We ran r²SCAN on K8NaLi3Sb4 (potassium sodium lithium antimonide) (space group Imm2, no. 44) and found that its ρ is 2.495 g/cm^3, its average nearest-neighbor distance ⟨d_NN⟩ is 3.322 Å, its a is 5.383 Å, its b lattice parameter is 22.41 Å, its cell length c is 9.307 Å and its mean radius of the first coordination shell around the antimony site is 3.319 Å.

We ran GGA-PBEsol on Ta6FeSb2 (space group P-62m) and found that its atomic volume is 17.6 Å³/atom.

We ran r²SCAN on VWMoMn (space group P42/mmc) (-0.5% uniaxial strain along [001]) and found that its atomic volume is 13.8 Å³/atom.

When CdGa2PbAs4 (cadmium gallium lead arsenide) (space group I-42m, no. 121) is calculated with PET-OMat-S+D3(BJ) (machine-learned potential), the elastic constant C44 is 33.38 GPa, the Poisson's ratio (Voigt–Reuss–Hill average) is 0.306, the speed of sound (longitudinal, polycrystalline) is 3.814 km/s, the isotropic aggregate V_S is 2.015 km/s and the Debye temperature Θ_D from the average sound velocity is 225.7 K.

We ran r2SCAN+SOC on Nb2TiSiC4 (space group P3m1) and found that its atomic volume is 12.9 Å³/atom.

We ran r²SCAN on V3CP (space group Cmcm, no. 63) (biaxial ε_∥ = +1%, (001) plane) and found that its electronic density of states near the Fermi level (within about 0.2 eV) is 0.694 states/eV per atom, its E(ε) − E(0) is 2.354 meV/atom and its mean in-plane stress σ_∥ (positive = tensile) is 3.353 GPa.

We ran SOGGA11 on CeRhIn intermetallic (space group P-62m, no. 189) and found that its atomic volume is 21.9 Å³/atom.

We ran LDA on K2PdH3Cl (space group Amm2, no. 38) and found that its median energy of optical transitions is 5.782 eV.

We ran GGA-PBEsol on SmSF (space group P4/nmm, no. 129) (pressurized to 8 GPa) and found that its volume change is -6.955 %.

When PrAuO3 (praseodymium gold oxide) (space group R-3c, no. 167) is calculated with SevenNet-0 (machine-learned potential), the atomic volume is 13.9 Å³/atom.

We ran mBEEF on MgHf3N4 (space group I4/mmm) (+1.5% uniaxial strain along [001]) and found that its atomic volume is 11.1 Å³/atom.

When C10H14O4Pt (space group P-1, no. 2) (pressurized to 4 GPa) is calculated with rVV10, the theoretical E_g is 2.07 eV.

We ran HSE06 on hexagonal Mn3Sn (space group P6_3/mmc, no. 194) and found that its magnetization M is 3.16 Bohr magnetons per atom.

When Y3GaO6 (yttrium gallium oxide) (space group Cmc2_1, no. 36) (pressurized to 2.5 GPa) is calculated with GGA-PBEsol, the photon energy at which the absorption coefficient reaches 10 μm⁻¹ is 4.780 eV, the R(589 nm) is 13.09 %, the n(589 nm) is 2.134, the Im(ñ) at 589 nm is 0.000, the n(193 nm) is 2.615 and the Im(ñ) at 193 nm is 0.735.

When Mg2RuH6 (magnesium ruthenium hydride) (space group Fm-3m, no. 225) (-2% strain applied along the [111] axis) is calculated with HSE06, the atomic volume is 7.8 Å³/atom.

When NbRhCo4 intermetallic (space group F-43m, no. 216) (moments at tetrahedral angles) is calculated with AM05, the electronic density of states near the Fermi level (within about 0.2 eV) is 2.321 states/eV per atom, the maximum site-projected spin moment is 0.003 μ_B and the energy referenced to the solution from a parallel initial spin alignment is 63.51 meV per Co atom.